DFT results

compound  symmetry  system  functional  remark  result  experimental value
LiAl  Fd-3m  on the lattice of LiIn  DFT-LDA  -  calculated band gap 0.00 eV  unstrained LiAl (NaTl type, Fd-3m): band gap 0 eV (metallic, no gap)
Hg3S2Se  P-3m1  on the lattice of Pb3S2Se  GGA-PBE  without LO-TO splitting  highest zone-center phonon frequency 107 cm-1  -
cubic barium metatitanate  Pm-3m  +2.4% biaxial strain in the (001) plane, other dimensions held  GGA-PBE  -  mean distance to the nearest neighbour 2.210 Å; shortest distance from O to its first shell of neighbours 2.017 Å; longest distance from O to its first shell of neighbours 2.065 Å  -
Ge3As4  P-43m  -  PET-OMat-S (machine-learned potential)  -  shear modulus (Hill average) 28.13 GPa; Young's modulus (Hill average) 68.86 GPa; elastic constant C11 66.92 GPa; elastic constant C12 28.88 GPa; elastic constant C44 36.57 GPa; Poisson's ratio (Hill average) 0.224  -